Task: estimate the DFT (r2SCAN) result for F on O's site in amorphous InGaZnO4 (at an O site originally bonded to Ga at 1.88 Å, Zn at 2.06 Å, Ga at 2.15 Å, In at 2.18 Å) (remark: a learned potential made the glass; not checked against measurements; one site in one model; may include the glass's own relaxation; in a larger cell the conduction band may take its electrons).
Answer: (+1/−1) thermodynamic transition level below the conduction band edge -1.23 eV